Simulation summary

TiW$_7$ (No. 229); r²SCAN; ħΩ_p 5.8 eV; Fermi-surface rms of the electron group velocity 0.79 ×10⁶ m/s; total density of states at E$_F$ (spin up + spin down) 0.33 per eV per atom; electron–phonon coupling constant λ 0.17; transport electron-phonon coupling constant 0.17; phonon energy at 50% of the integrated transport EPC strength λ$_{tr}$ 20 meV
Ba$_4$O$_3$F$_2$ (No. 12); r²SCAN; high-frequency dielectric constant ε$_∞$ 3.02; ionic contribution to the dielectric constant 15.1; refraction index 1.74; n$_{max}$ − n$_{min}$ 0.094; sub-bandgap reflectance 0.073; electronic contribution to the polarizability 20.3 Å³ per formula unit
LaMgSi$_2$ (No. 141); r²SCAN; ρ (I ∥ a) at room temperature 23 μΩ-cm; ρ (I ∥ c) at room temperature 56 μΩ-cm
Ba$_2$Ga$_6$O$_{11}$ (No. 58); r²SCAN; high-frequency dielectric constant ε$_∞$ 3.47; ionic contribution to the dielectric constant 8.92; refraction index 1.86; n$_{max}$ − n$_{min}$ 0.008; sub-bandgap reflectance 0.091; electronic contribution to the polarizability 27.8 Å³ per formula unit
BaAl$_2$GeS$_6$ (No. 1); r²SCAN (remark: signs depend on the cell's orientation); electro-optical coefficient r61 1.57 pm/V; electro-optical coefficient r32 -1.53 pm/V; electro-optical coefficient r12 1.44 pm/V; electro-optical coefficient r42 1.29 pm/V; electro-optical coefficient r23 1.20 pm/V; electro-optical coefficient r51 -1.08 pm/V
CuScSeS (No. 12), p-type carriers; HSE06 with spin–orbit coupling; maximum power factor per unit relaxation time (PF/τ) for Seebeck magnitudes ≥ 100 μV/K at room temperature 3.1 ×10¹⁰ W/(m K² s); maximum power factor per unit relaxation time (PF/τ) for Seebeck magnitudes ≥ 100 μV/K at 600 K 30 ×10¹⁰ W/(m K² s)
BaNb(PO4)2 (C2/m); r2SCAN and HSE06; ε(0) 11.2
Y$_2$Te$_3$ (No. 12); r2SCAN+rVV10; ω$_{max}$ 205 cm-1; highest zone-centre LO frequency 204 cm-1; average phonon frequency 112 cm-1; Θ$_D$ from the first moment of the phonon DOS 216 K; widest gap in the phonon density of states 0 cm-1; phonon zero-point energy E$_{ZP}$ 20.9 meV atom⁻¹
Ba$_3$SrRu$_2$O$_9$ (No. 15); r²SCAN; phonon free energy at 50 K 53 meV atom⁻¹; phonon free energy at 100 K 50 meV atom⁻¹; phonon free energy at 200 K 35 meV atom⁻¹; phonon free energy at 298 K 12 meV atom⁻¹; phonon free energy at 600 K -98 meV atom⁻¹; phonon free energy at 1000 K -301 meV atom⁻¹
γ-ZrNiH$_3$; r2SCAN with spin–orbit coupling (remark: The undoped crystal's own electrons and holes change the coefficient by 10 μV/K or more up to 10²¹ per cm³ at 300 K, up to 10²¹ at 600 K and up to 10²¹ at 900 K, and the second set's often at heavier doping and lower temperature too. Those values hang on the overlap, and on giving electrons and holes the same relaxation time. r2SCAN can close a real gap); intrinsic σ/τ along c at room temperature 330 ×10¹⁸ per Ω m s; intrinsic σ/τ along c at 600 K 330 ×10¹⁸ per Ω m s; intrinsic σ/τ along c at 900 K 330 ×10¹⁸ per Ω m s
CsH2AsO4 (Fdd2), holes; HSE06 with spin–orbit coupling (remark: The holes are so heavy that they may hop rather than move in bands, which the calculation assumes); Seebeck coefficient α for a doping density of 1e+18/cm³ at 900 K 850 μV/K; Seebeck coefficient α for a doping density of 1e+19/cm³ at 900 K 652 μV/K; Seebeck coefficient α for a doping density of 1e+20/cm³ at 900 K 453 μV/K; Seebeck coefficient α for a doping density of 1e+21/cm³ at 900 K 254 μV/K
Ba$_5$Al$_5$Pb (No. 187); PBEsol with spin–orbit coupling; ħΩ_p 2.2 eV; Fermi-surface rms of the electron group velocity 0.37 ×10⁶ m/s; total density of states at E$_F$ (spin up + spin down) 0.41 per eV per atom; electron–phonon coupling constant λ 0.40; transport electron-phonon coupling constant 0.41; phonon energy at 50% of the integrated transport EPC strength λ$_{tr}$ 9.9 meV
tetragonal scheelite BiVO4 (I41/a), at 300 K; r²SCAN; third-order anharmonic force in classically sampled thermal configurations as a percent of the harmonic force 14; 4ph percentage of the scattering rate of heat-carrying modes 20; percentage of κ$_{lat}$ carried by phonon coherences 38
Bi$_3$O$_4$Cl (No. 15); r²SCAN; E$_{hull}$ 2 meV atom⁻¹; atomisation energy per atom 3.79 eV/atom; volumetric mass density 7.90 g/cm^3; formation energy per atom including spin-orbit coupling -1.190 eV/atom
Gd(SeO$_3$)Cl (No. 62); HSE; high-frequency dielectric constant ε$_∞$ 3.09; refraction index 1.76; n$_{max}$ − n$_{min}$ 0.099; sub-bandgap reflectance 0.075; electronic contribution to the polarizability 11.3 Å³ per formula unit
Pb$_3$O$_4$ (No. 55), absolute temperature 300 K; r²SCAN; κ-weighted median phonon group velocity for transport along the most conductive direction 1.7 km/s; median heat-carrier lifetime in the most thermally conductive direction 3.6 ps
ordered BeSnAs$_{1.5}$P$_{0.5}$ (No. 5), absolute temperature 600 K; r²SCAN; third-order anharmonic force in classically sampled thermal configurations as a percent of the harmonic force 23; 4ph percentage of the scattering rate of heat-carrying modes 12; percentage of κ$_{lat}$ carried by phonon coherences 1
Li$_3$TaO$_4$ (No. 13); r²SCAN; high-frequency dielectric constant ε$_∞$ 3.57; ionic contribution to the dielectric constant 13.8; refraction index 1.89; n$_{max}$ − n$_{min}$ 0.048; sub-bandgap reflectance 0.095; electronic contribution to the polarizability 8.19 Å³ per formula unit
alpha-WB (I41/amd); r²SCAN (remark: without LO-TO splitting); highest phonon wavenumber at q = 0 (without LO–TO splitting) 648 cm-1
NiMnFeS$_3$ (No. 11), absolute temperature 300 K; r2SCAN+rVV10; ω at 50% κ$_{ph}$ accumulation 38 cm-1; ω at 90% κ$_{ph}$ accumulation 94 cm-1
Cs$_4$ZrO$_4$ (No. 14); r2SCAN+rVV10; phonon free energy at 50 K 35 meV atom⁻¹; phonon free energy at 100 K 28 meV atom⁻¹; phonon free energy at 200 K 4 meV atom⁻¹; phonon free energy at 298 K -31 meV atom⁻¹; phonon free energy at 600 K -179 meV atom⁻¹; phonon free energy at 1000 K -434 meV atom⁻¹
Sr$_2$MnTiO$_6$ (No. 123), absolute temperature 300 K; r2SCAN+U; κ$_{lat}$ (a axis) 6.9 W m-1 K-1; lattice thermal conductivity along the b axis 6.9 W m-1 K-1; c-axis lattice thermal conductivity 8.8 W m-1 K-1
CaZrS$_3$ (No. 62); r²SCAN; average vibrational frequency of the calcium atoms 171 cm-1; average vibrational frequency of the zirconium atoms 160 cm-1; average vibrational frequency of the sulfur atoms 239 cm-1
BiTi$_8$O$_7$ (No. 65), O 1s core level, reference: IrO2, in space group 136; r²SCAN; XPS binding energy referenced to E$_F$ 531.29 eV; core-level shift 1.29 eV; initial-state CLS 0.72 eV; core-level shift due to final-state effects 0.57 eV
BiAuO$_3$ (No. 57); r²SCAN; wavenumber of the most intense infrared band 545 cm-1; I$_{IR}$ of the strongest band 1068 km/mol; total integrated IR intensity 3779 km/mol; ω$_{LO}$,max 660 cm-1
YPd2Al (P63/mmc); r²SCAN; ρ (I ∥ a) at room temperature 14 μΩ-cm; ρ (I ∥ c) at room temperature 24 μΩ-cm
BaLa$_2$WO$_7$ (No. 14); r²SCAN; E$_{hull}$ 0.0 meV atom⁻¹; atomisation energy per atom 6.71 eV/atom; volumetric mass density 7.30 g/cm^3; formation energy per atom including spin-orbit coupling -3.276 eV/atom
BaGeS$_2$ (No. 14), absolute temperature 300 K; r2SCAN+rVV10; third-order anharmonic force in classically sampled thermal configurations as a percent of the harmonic force 20; 4ph percentage of the scattering rate of heat-carrying modes 13; percentage of κ$_{lat}$ carried by phonon coherences 14
In$_2$HfTeO$_8$ (No. 65); HSE; high-frequency dielectric constant ε$_∞$ 3.94; refraction index 1.98; n$_{max}$ − n$_{min}$ 0.159; sub-bandgap reflectance 0.109; electronic contribution to the polarizability 17.7 Å³ per formula unit
CrAsTe (No. 198); r²SCAN (remark: without LO-TO splitting); highest phonon wavenumber at q = 0 (without LO–TO splitting) 254 cm-1
Rb$_2$Se$_2$ (No. 189); HSE06 with spin–orbit coupling; a-axis electrical conductivity per relaxation time σ/τ of the undoped material at 900 K 3.8e-05 ×10¹⁸ per Ω m s; intrinsic σ/τ along c at 900 K 0.00087 ×10¹⁸ per Ω m s
SrCuSF (No. 129); r²SCAN; specific heat c$_v$ at 298 K 0.458 J/g·K